DFT results

Calculations on a loss peak (mostly the O-H stretch of weakly hydrogen-bonded OH bonded to Si; the highest in wavenumber of 3 such) in the infrared difference spectrum (after less before, reacting groups only, field normal to the surface, 20 cm-1 line width) of the step O-MoOCl3* + H2O → O-MoOCl2(OH)* + HCl (earlier: MoOCl4 binds at O-H and loses Cl as HCl) on SiO2(101) (α-cristobalite, 4.9 single silanols/nm²) (supercell cross-section 1.6 nm²) with r²SCAN+rVV10 (remark: not checked against measurements; the product may have lower forms) yield a loss of infrared intensity per cell, expressed as that of a single line of equal height of 83 km/mol.